Computed values

TaW₂MoAs₆ (space group Cm, monoclinic), neutral W_As (next to 1 Mo and 3 W), 30-site supercell; r²SCAN; average displacement of first-nearest-neighbor atoms away from the defect site -0.044 Å; max. displacement of host atoms 0.157 Å
Ti6CuZn (space group P4/mmm), neutral Ti vacancy (next to 8 Ti and 4 Zn), 32-atom cell; r²SCAN; average displacement of first-nearest-neighbor atoms away from the defect site -0.027 Å; max. displacement of host atoms 0.056 Å
Mo₆CoAg (space group Pm3̄, cubic), neutral Ag_Co, 32-site supercell; GGA-PBEsol; average displacement of first-nearest-neighbor atoms away from the defect site 0.074 Å; max. displacement of host atoms 0.077 Å
Hg7Se3Te4 (space group Cm), neutral Hg vacancy (site 1 of 7), 42-atom cell; r²SCAN; average displacement of first-nearest-neighbor atoms away from the defect site -0.127 Å; max. displacement of host atoms 0.306 Å
Sc₃Si₅ (space group P31m, trigonal), neutral Si_Sc, 24-site supercell; r²SCAN; average displacement of first-nearest-neighbor atoms away from the defect site -0.026 Å; max. displacement of host atoms 0.112 Å
Ag₂RhCl₆ (space group R3̄, rhombohedral), neutral Rh_Ag, 36-site supercell; r2SCAN+D3(BJ); average displacement of first-nearest-neighbor atoms away from the defect site -0.319 Å; max. displacement of host atoms 0.396 Å
PdSi₃P₄ (space group I4̄2m, tetragonal), neutral P_Si (site 1 of 2), 32-site supercell; r²SCAN; average displacement of first-nearest-neighbor atoms away from the defect site -0.015 Å; max. displacement of host atoms 0.035 Å
La₆As₂P₃S (space group C2/m, monoclinic), neutral Vac_As, 36-site supercell; r²SCAN; average displacement of first-nearest-neighbor atoms away from the defect site 0.061 Å; max. displacement of host atoms 0.070 Å
W₄MoO₁₂ (space group I4/mmm, tetragonal), neutral Vac_W, 34-site supercell; r²SCAN; average displacement of first-nearest-neighbor atoms away from the defect site 0.011 Å; max. displacement of host atoms 3.141 Å
VCo4Al5 (space group P4/mmm), neutral Co vacancy (site 2 of 2), 40-atom cell; r²SCAN; average displacement of first-nearest-neighbor atoms away from the defect site -0.051 Å; max. displacement of host atoms 0.059 Å
Ir₂Ni (space group Pnma, orthorhombic), neutral Vac_Ir (site 2 of 2), 24-site supercell; r²SCAN; average displacement of first-nearest-neighbor atoms away from the defect site -0.041 Å; max. displacement of host atoms 0.092 Å
SrAgIn₂Sn (space group I4mm, tetragonal), neutral Sn_In, 25-site supercell; r²SCAN; average displacement of first-nearest-neighbor atoms away from the defect site 0.022 Å; max. displacement of host atoms 0.044 Å
CdZn₂SeTe₂ (space group I4̄m2, tetragonal), neutral Vac_Se, 30-site supercell; r²SCAN; average displacement of first-nearest-neighbor atoms away from the defect site 0.106 Å; max. displacement of host atoms 0.802 Å
PtSeTe (space group P3m1), neutral Te vacancy (site 1 of 5), 45-atom cell; r2SCAN+D3(BJ); average displacement of first-nearest-neighbor atoms away from the defect site -0.016 Å; max. displacement of host atoms 0.186 Å
TiMoSiC₃ (space group P3m1, trigonal), neutral Vac_Mo (site 2 of 2), 48-site supercell; r²SCAN; average displacement of first-nearest-neighbor atoms away from the defect site 0.149 Å; max. displacement of host atoms 0.246 Å
Sc12TiIn3 (space group P4/mmm), neutral Sc-on-In antisite (site 2 of 2), 32-atom cell; r²SCAN; average displacement of first-nearest-neighbor atoms away from the defect site 0.010 Å; max. displacement of host atoms 0.066 Å
Pb4Cd3SnSe8 (space group Pm), neutral Cd vacancy (site 1 of 3), 32-atom cell; HSE; average displacement of first-nearest-neighbor atoms away from the defect site 0.217 Å; max. displacement of host atoms 0.439 Å
ScGa₃Al₃N₇ (space group Cm, monoclinic), neutral Vac_Al (site 3 of 3), 42-site supercell; r²SCAN; average displacement of first-nearest-neighbor atoms away from the defect site 0.247 Å; max. displacement of host atoms 0.290 Å
Tl2PbZrS4 (space group C2/c), neutral Tl-on-Zr antisite, 32-atom cell; r²SCAN; average displacement of first-nearest-neighbor atoms away from the defect site 0.155 Å; max. displacement of host atoms 0.229 Å
Rb₄CuSi₂O₇ (space group P1̄, triclinic), neutral Vac_Rb (11-fold site), 28-site supercell; r²SCAN; average displacement of first-nearest-neighbor atoms away from the defect site 0.077 Å; max. displacement of host atoms 0.301 Å
TaRu₂RhAl₂ (space group P4mm, tetragonal), neutral Rh_Al (next to 5 Al, 4 Rh, 4 Ru and 1 Ta), 48-site supercell; r²SCAN; average displacement of first-nearest-neighbor atoms away from the defect site 0.011 Å; max. displacement of host atoms 0.101 Å
Ba₃ZrTi₂O₉ (space group P3̄m1, trigonal), neutral Zr_Ba (site 2 of 2), 30-site supercell; r²SCAN (remark: doubtful: the cell's symmetry or starting geometry may have kept it from a lower structure); average displacement of first-nearest-neighbor atoms away from the defect site -0.092 Å; max. displacement of host atoms 0.189 Å
Cs₂Pt₃Te₄ (space group Fmmm, orthorhombic), neutral Vac_Pt (site 1 of 2), 36-site supercell; r²SCAN; average displacement of first-nearest-neighbor atoms away from the defect site 0.065 Å; max. displacement of host atoms 0.118 Å
Ba₄Bi₂O (space group P2₁/m, monoclinic), neutral Vac_Bi (8-fold site), 28-site supercell; r²SCAN; average displacement of first-nearest-neighbor atoms away from the defect site 0.069 Å; max. displacement of host atoms 0.113 Å